wurtzite gallium nitride [P6$_3$mc], Mn incorporated on the Ga sublattice paired with a Ga monovacancy, charge +2, spin 5/2, about Cs symmetry, nucleus: Ga with 4 N at 1.93 to 1.94 Å, 4.53 Å from the atom with the most spin, mean of 2 alike
functional: HSE06
remark: a state with opposed spins is lower; the ground state is unsure
quadrupole coupling eQVzz/h of ⁶⁹Ga: 10.0 MHz
field-gradient asymmetry η: 0.29
net spin on the atom (in its Voronoi cell): -0.004 electrons
net s spin on the atom (in its PAW sphere): -0.006 electrons
net p spin on the atom (in its PAW sphere): -0.011 electrons
net d spin on the atom (in its PAW sphere): 0.010 electrons